Calculated properties

[GLLB-SC] AsSbSTe2, sheet: computed bandgap energy = 0.91 eV